Calculated properties

compound & space group & case & method & remark & result \\
\hline
cubic intermetallic TiMn4Al & F-43m, #216 & -3% biaxial strain in the (111) plane & vdW-DF-cx & - & density of states within about 0.2 eV of the Fermi energy 1.216 states/eV per atom; strain energy per atom 25.53 meV per atom; ⟨σ_∥⟩ (tension positive) -11.73 GPa \\
tetragonal Ag2 B1 In1 S4 & I-4, #82 & - & PET-OMAD-S (machine-learned potential) & - & ΔE_f -0.36 eV atom⁻¹ \\
MgGa2GeO6 & R3 & - & HSE06 hybrid DFT & doubtful: it includes the strain energy of another functional's geometry & ΔE_f -2.10 eV atom⁻¹ \\
CrHfF6 & I4/mmm & no spin & HSEsol & doubtful: it includes the strain energy of another functional's geometry & energy relative to the FM-initialized state 3163 meV per Cr atom \\
Na2SrBe2F8 & R-3m & - & HSE06+BSE & - & E_b (lowest direct exciton) 1.715 eV; lowest dipole-allowed exciton energy 7.649 eV; refractive index at 589 nm including excitonic effects 1.452 \\
Al7P2As3Sb2 & Cm & - & DFT (PBEsol) & - & volume 23.8 Å3/atom \\
rhombohedral BeHg3S4 (beryllium mercury sulfide) & R3m, #160 & - & PET-OMAD-S (machine-learned potential) & without LO-TO splitting & maximum zone-center phonon frequency (no LO-TO splitting) 604 cm^-1 \\
trigonal Cd3 Mg3 S4 Se2 & P3m1, #156 & -3% biaxial strain in the (0001) plane & GAM & - & m_e* 0.21 m₀ \\
rhombohedral C1 Ge1 Si8 & R3m, #160 & - & SCAN & doubtful & density of states within about 0.2 eV of the Fermi energy 0.043 states/eV per atom \\
rhombohedral Be3 Se3 Te4 Zn4 & R3m, #160 & - & r2SCAN meta-GGA & - & volume 23.5 Å3/atom \\
FeSi-type cobalt monosilicide & - & +1.5% biaxial strain in the (110) plane & GFN1-xTB (tight binding) & - & strain energy per atom 4.524 meV per atom; ⟨σ_∥⟩ (tension positive) 4.042 GPa \\
orthorhombic scandium digermanide & Cmcm, #63 & -0.8% biaxial strain in the (001) plane & r2SCAN meta-GGA & - & lattice constant a 3.829 Å; b-axis length 14.96 Å; cell length c 3.806 Å; density 5.794 g/cc; mean NN distance 2.675 Å; d_min(Sc–first shell) 2.788 Å \\
orthorhombic ordered LaCuAl0.5Ga2.5 & Amm2, #38 & +1.2% uniaxial strain along [001] & r2SCAN meta-GGA & - & density of states within about 0.2 eV of the Fermi energy 0.325 states/eV per atom; strain energy per atom 0.860 meV per atom; uniaxial stress σ (positive in tension) 1.137 GPa \\
tetragonal K3RhO4 (potassium rhodium oxide) & I4/mmm, #139 & - & DFT (PBEsol) & - & density of states within about 0.2 eV of the Fermi energy 0.564 states/eV per atom; electron spin polarization in an energy window around E_F 98.51 %; largest on-site spin moment 0.721 Bohr magnetons \\
tetragonal intermetallic HfTiAg3 & P4mm, #99 & - & DFT (PBEsol) & - & ΔE_f -0.06 eV atom⁻¹ \\
rhombohedral Ba3ZnS4 (barium zinc sulfide) & R-3c, #167 & - & AM05 & - & volume 28.8 Å3/atom \\
trigonal Mg3 Pb3 S2 Se4 & P-3m1, #164 & - & r2SCAN meta-GGA & - & volume 24.0 Å3/atom \\
rhombohedral SrPdCl6 (strontium palladium chloride) & R-3, #148 & - & DFT (PBEsol) & - & ΔE_f -1.18 eV atom⁻¹ \\
tetragonal LaNiO2 (lanthanum nickel oxide) & P4/mmm, #123 & at 5 GPa & OFR2 & - & density of states within about 0.2 eV of the Fermi energy 0.256 states/eV per atom; mean Fermi velocity ⟨v_F⟩ 4.298 10⁵ m/s; electron spin polarization in an energy window around E_F -15.03 %; largest on-site spin moment 0.638 Bohr magnetons \\
orthorhombic intermetallic Nb11Mo & Immm, #71 & - & DFT (PBEsol) & - & softest optical mode frequency at q = 0 (negative if unstable) 118.8 cm^-1 \\
cubic intermetallic MgPtNiIn & F-43m, #216 & +1% uniaxial strain along [111] & PBEsol+SOC & - & density of states within about 0.2 eV of the Fermi energy 0.519 states/eV per atom; mean Fermi velocity ⟨v_F⟩ 6.456 10⁵ m/s \\
Si5Ge3C2 & Cm & at 3 GPa & r2SCAN meta-GGA & - & lattice constant a 11.92 Å; b-axis length 3.536 Å; cell length c 8.785 Å; density 3.953 g/cc; mean NN distance 2.024 Å; d_min(Si–first shell) 1.900 Å \\
orthorhombic ordered Zr0.5Ti2.5S4 & Cmmm, #65 & -3% uniaxial strain along [001] & MACE-MPA-0 (machine-learned potential) & - & volume 16.7 Å3/atom \\
Ru3PtGa4 & R-3m & - & rMS-RPBEl & doubtful: it includes the strain energy of another functional's geometry & ΔE_f -0.47 eV atom⁻¹ \\